Simulation summary

SrAu2(11-20) surface in No. 191, thickness t = 12.0 Å by r2SCAN+rVV10 -> density of states N(E) averaged over approximately EF ± 0.2 eV 0.268 states/eV per atom